Calculated properties

Q: What does r²SCAN molecular dynamics give for the recoil ejection of SiF from the surface of Cl-capped Si(111) (one Cl per first-layer Si) functionalized with 0.9 F per nm² by displacement of Cl (kick along the outward normal to the group SiF as a whole, which has 3 Si-Si bonds to the surface and whose Si lies 2.07 Å below the highest atom, 1.15 nm² cell at 0 K, one trajectory after a recoil of 7.732 eV)?
A: The potential energy change ΔV at 113.59 fs along the trajectory is 6.33 eV and the potential energy change ΔV at 139.74 fs along the trajectory is 6.30 eV.

Task: estimate the r²SCAN molecular dynamics result for the recoil ejection of SiF2(OH) from the surface of rearranged form of amorphous SiO2 with OH, then modified (added HF: 4.1 per nm²) (kick along the outward normal to the group SiF2(OH) as a whole, which has 1 Si-O bond to the surface and whose Si lies 2.76 Å below the highest atom, 1.45 nm² cell at 0 K, one trajectory after a recoil of 15.33 eV) (remark: a learned potential made the glass).
Answer: potential energy change ΔV at 131.8 fs along the trajectory 12.15 eV, potential energy change ΔV at 200.8 fs along the trajectory 9.27 eV, potential energy change ΔV at 271.3 fs along the trajectory 11.35 eV, potential energy change ΔV at 343.3 fs along the trajectory 10.73 eV, potential energy change ΔV at 418.3 fs along the trajectory 10.68 eV and potential energy change ΔV at 494.8 fs along the trajectory 11.01 eV